{"compound": "Er3O2F5", "space_group": "Pnma", "method": "r2SCAN shifted to the HSE06 gap", "long-wavelength refractive index": 1.68, "ε∞": 2.83, "RI at 589 nm": 1.70, "Δn(λ → ∞)": 0.027, "Δn(589 nm)": 0.029, "V-number": 75}
{"compound": "GaPdLiF6", "space_group": "P-31c", "method": "r2SCAN shifted to the HSE06 gap", "long-wavelength refractive index": 1.56, "ε∞": 2.45, "RI at 589 nm": 1.58, "Δn(λ → ∞)": 0.005, "Δn(589 nm)": 0.008, "V-number": 39}
{"compound": "TlOsHCl6", "space_group": "Cm", "method": "r2SCAN+rVV10 shifted to the HSE06 gap", "long-wavelength refractive index": 2.06, "ε∞": 4.25, "RI at 589 nm": 2.16, "Δn(λ → ∞)": 0.153, "Δn(589 nm)": 0.326, "photon energy at which the direct absorption coefficient reaches 1 μm⁻¹ [eV]": 1.65}
{"compound": "GaScSr2O5", "space_group": "Ima2", "method": "r2SCAN shifted to the HSE06 gap", "long-wavelength refractive index": 1.85, "ε∞": 3.43, "RI at 589 nm": 1.88, "Δn(λ → ∞)": 0.027, "Δn(589 nm)": 0.028, "V-number": 40}
{"compound": "CmTiO3Cl", "space_group": "C2/m", "method": "r2SCAN shifted to the HSE06 gap", "long-wavelength refractive index": 2.05, "ε∞": 4.22, "RI at 589 nm": 2.10, "Δn(λ → ∞)": 0.040, "Δn(589 nm)": 0.043, "V-number": 32}
{"compound": "GaF3 (gallium fluoride)", "space_group": "Pm-3m", "experimental value": "GaF3 (R-3c): refractive index = 1.457 (at 589 nm)", "method": "r2SCAN shifted to the HSE06 gap", "long-wavelength refractive index": 1.40, "ε∞": 1.97, "RI at 589 nm": 1.41, "V-number": 97, "photon energy at which the direct absorption coefficient reaches 1 μm⁻¹ [eV]": 7.83, "theoretical excess of the optical onset over the energy gap [eV]": 0.73}
{"compound": "Sr3Ba2As4", "space_group": "P21/c", "method": "r2SCAN+rVV10 shifted to the HSE06 gap", "long-wavelength refractive index": 2.89, "ε∞": 8.37, "RI at 589 nm": 3.30, "Δn(λ → ∞)": 0.092, "Δn(589 nm)": 0.242, "photon energy at which the direct absorption coefficient reaches 1 μm⁻¹ [eV]": 1.45}
{"compound": "UGa2BaBr8", "space_group": "P2/m", "method": "r2SCAN+U shifted to the HSE06 gap", "long-wavelength refractive index": 1.89, "ε∞": 3.57, "RI at 589 nm": 1.98, "Δn(λ → ∞)": 0.077, "Δn(589 nm)": 0.114, "photon energy at which the direct absorption coefficient reaches 1 μm⁻¹ [eV]": 2.45}
{"compound": "Bi2NaSbO6", "space_group": "R3", "method": "r2SCAN shifted to the HSE06 gap", "long-wavelength refractive index": 2.18, "ε∞": 4.76, "RI at 589 nm": 2.26, "Δn(λ → ∞)": 0.045, "Δn(589 nm)": 0.056, "V-number": 21}
{"compound": "Cs6HBr2Cl3", "space_group": "C2/m", "method": "r2SCAN+rVV10 shifted to the HSE06 gap", "long-wavelength refractive index": 1.60, "ε∞": 2.57, "RI at 589 nm": 1.63, "Δn(λ → ∞)": 0.001, "Δn(589 nm)": 0.001, "V-number": 34}
{"compound": "ilmenite-type silver antimonate", "method": "r2SCAN shifted to the HSE06 gap", "long-wavelength refractive index": 2.01, "ε∞": 4.02, "RI at 589 nm": 2.08, "Δn(λ → ∞)": 0.003, "Δn(589 nm)": 0.028, "photon energy at which the direct absorption coefficient reaches 1 μm⁻¹ [eV]": 2.44}
{"compound": "BaNa6O4", "space_group": "P42/nmc", "method": "r2SCAN shifted to the HSE06 gap", "long-wavelength refractive index": 1.71, "ε∞": 2.93, "RI at 589 nm": 1.77, "Δn(λ → ∞)": 0.024, "Δn(589 nm)": 0.027, "V-number": 17}
{"compound": "BiIrBr6", "space_group": "C2", "method": "r2SCAN+rVV10 shifted to the HSE06 gap", "long-wavelength refractive index": 2.26, "ε∞": 5.11, "RI at 589 nm": 2.39, "Δn(λ → ∞)": 0.097, "Δn(589 nm)": 0.117, "V-number": 12}
{"compound": "ordered Sn0.5Ge0.5Se", "space_group": "Pmc21", "method": "r2SCAN+rVV10 shifted to the HSE06 gap", "long-wavelength refractive index": 3.72, "ε∞": 13.8, "RI at 589 nm": 5.32, "Δn(λ → ∞)": 0.137, "Δn(589 nm)": 1.021, "photon energy at which the direct absorption coefficient reaches 1 μm⁻¹ [eV]": 1.52}
{"compound": "C6H12N2O6P2Zn2", "space_group": "P21/c", "method": "r2SCAN+rVV10 shifted to the HSE06 gap", "long-wavelength refractive index": 1.66, "ε∞": 2.74, "RI at 589 nm": 1.67, "Δn(λ → ∞)": 0.017, "Δn(589 nm)": 0.017, "V-number": 66}
{"compound": "K2VSe3", "space_group": "P-1", "method": "r2SCAN+rVV10 shifted to the HSE06 gap", "long-wavelength refractive index": 2.21, "ε∞": 4.90, "RI at 589 nm": 2.48, "Δn(λ → ∞)": 0.310, "Δn(589 nm)": 0.549, "photon energy at which the direct absorption coefficient reaches 1 μm⁻¹ [eV]": 2.19}
{"compound": "ordered Rb0.4K0.6F", "space_group": "C2/m", "method": "r2SCAN shifted to the HSE06 gap", "long-wavelength refractive index": 1.41, "ε∞": 1.98, "RI at 589 nm": 1.41, "Δn(λ → ∞)": 0.003, "Δn(589 nm)": 0.003, "V-number": 94}
{"compound": "TiGa2SrO6", "space_group": "C2/c", "method": "r2SCAN shifted to the HSE06 gap", "long-wavelength refractive index": 1.82, "ε∞": 3.31, "RI at 589 nm": 1.85, "Δn(λ → ∞)": 0.083, "Δn(589 nm)": 0.087, "V-number": 38}
{"compound": "MoSb2O6", "space_group": "P-1", "method": "r2SCAN shifted to the HSE06 gap", "long-wavelength refractive index": 2.36, "ε∞": 5.57, "RI at 589 nm": 2.51, "Δn(λ → ∞)": 0.210, "Δn(589 nm)": 0.291, "photon energy at which the direct absorption coefficient reaches 1 μm⁻¹ [eV]": 2.83}
{"compound": "RuCuRbCl6", "space_group": "C2", "method": "r2SCAN+rVV10 shifted to the HSE06 gap", "long-wavelength refractive index": 2.09, "ε∞": 4.36, "Δn(λ → ∞)": 0.433, "Δn(589 nm)": 1.427, "photon energy at which the direct absorption coefficient reaches 1 μm⁻¹ [eV]": 1.80, "theoretical excess of the optical onset over the energy gap [eV]": 0.06}
{"compound": "Ba6P2NF3", "space_group": "C2/m", "method": "r2SCAN+rVV10 shifted to the HSE06 gap", "long-wavelength refractive index": 2.35, "ε∞": 5.51, "RI at 589 nm": 2.79, "Δn(λ → ∞)": 0.093, "Δn(589 nm)": 0.146, "photon energy at which the direct absorption coefficient reaches 1 μm⁻¹ [eV]": 1.92}
{"compound": "gamma-sodium aluminate", "experimental value": "NaAlO2 (Pna21): refractive index = 1.566 (at 589 nm)", "method": "r2SCAN shifted to the HSE06 gap", "long-wavelength refractive index": 1.55, "ε∞": 2.39, "RI at 589 nm": 1.56, "Δn(λ → ∞)": 0.006, "Δn(589 nm)": 0.007, "V-number": 57}
{"compound": "Sn2Ru3Nb2", "space_group": "R3m", "method": "r2SCAN shifted to the HSE06 gap", "long-wavelength refractive index": 4.88, "ε∞": 23.8, "RI at 589 nm": 6.17, "Δn(λ → ∞)": 0.080, "Δn(589 nm)": 0.322, "photon energy at which the direct absorption coefficient reaches 1 μm⁻¹ [eV]": 1.46}
{"compound": "BiAu2Rb4P", "space_group": "Amm2", "method": "r2SCAN+rVV10 shifted to the HSE06 gap", "long-wavelength refractive index": 2.65, "ε∞": 7.01, "RI at 589 nm": 3.49, "Δn(λ → ∞)": 0.507, "Δn(589 nm)": 0.606, "photon energy at which the direct absorption coefficient reaches 1 μm⁻¹ [eV]": 2.07}
{"compound": "Nb3SeBr7", "space_group": "P3m1", "method": "r2SCAN+rVV10 shifted to the HSE06 gap", "long-wavelength refractive index": 2.66, "ε∞": 7.06, "RI at 589 nm": 2.67, "Δn(λ → ∞)": 0.324, "Δn(589 nm)": 0.616, "photon energy at which the direct absorption coefficient reaches 1 μm⁻¹ [eV]": 1.56}
{"compound": "TlK3Cs2Br6", "space_group": "C2/m", "method": "r2SCAN+rVV10 shifted to the HSE06 gap", "long-wavelength refractive index": 1.71, "ε∞": 2.93, "RI at 589 nm": 1.75, "Δn(λ → ∞)": 0.013, "Δn(589 nm)": 0.016, "V-number": 28}
{"compound": "chalcopyrite silver aluminium selenide", "experimental value": "refractive index = 2.47 (chalcopyrite)", "method": "r2SCAN shifted to the HSE06 gap", "long-wavelength refractive index": 2.42, "ε∞": 5.88, "RI at 589 nm": 2.59, "Δn(λ → ∞)": 0.055, "Δn(589 nm)": 0.042, "photon energy at which the direct absorption coefficient reaches 1 μm⁻¹ [eV]": 2.50}
{"compound": "LaCuBr4", "space_group": "C2/c", "method": "r2SCAN+rVV10 shifted to the HSE06 gap", "long-wavelength refractive index": 1.98, "ε∞": 3.93, "RI at 589 nm": 2.04, "Δn(λ → ∞)": 0.080, "Δn(589 nm)": 0.091, "V-number": 25}
{"compound": "Dy2(CO3)3", "space_group": "I213", "method": "r2SCAN shifted to the HSE06 gap", "remark": "4f levels left out", "long-wavelength refractive index": 1.63, "ε∞": 2.66, "RI at 589 nm": 1.65, "V-number": 61, "photon energy at which the direct absorption coefficient reaches 1 μm⁻¹ [eV]": 7.86, "theoretical excess of the optical onset over the energy gap [eV]": 0.09}
{"compound": "BiThNTe2", "space_group": "P4/nmm", "method": "r2SCAN+rVV10 shifted to the HSE06 gap", "long-wavelength refractive index": 4.67, "ε∞": 21.8, "RI at 589 nm": 2.70, "Δn(λ → ∞)": 1.575, "Δn(589 nm)": 1.841, "photon energy at which the direct absorption coefficient reaches 1 μm⁻¹ [eV]": 0.87}
{"compound": "HoLa2Tl3S6", "space_group": "C2/m", "method": "r2SCAN+rVV10 shifted to the HSE06 gap", "long-wavelength refractive index": 2.55, "ε∞": 6.48, "RI at 589 nm": 2.72, "Δn(λ → ∞)": 0.030, "Δn(589 nm)": 0.039, "photon energy at which the direct absorption coefficient reaches 1 μm⁻¹ [eV]": 3.24}
{"compound": "C18H34MgN4O14", "space_group": "P-1", "method": "r2SCAN+rVV10 shifted to the HSE06 gap", "long-wavelength refractive index": 1.63, "ε∞": 2.67, "RI at 589 nm": 1.66, "Δn(λ → ∞)": 0.275, "Δn(589 nm)": 0.310, "V-number": 28}